Computed values

crystal & symmetry & functional & result \\
\hline
Ir$_4$Si$_5$ & P2$_1$/m & r2SCAN meta-GGA & ratio of the second-greatest to the greatest of the three principal plasma energies 0.53; share of sunlight that a flat surface absorbs 59 %; transmittance of daylight through a film 10 nm thick 33 %; plasmonic quality −ε1/ε2 at 633 nm 0.00; reflectance at 633 nm 38 %; contrast of the reflectance between polarisations at 633 nm 10 points \\
ordered In$_{0.5}$Ga$_{0.5}$P & Pmc2$_1$ & r2SCAN+rVV10 & shear modulus 43 GPa; Young's modulus 109 GPa \\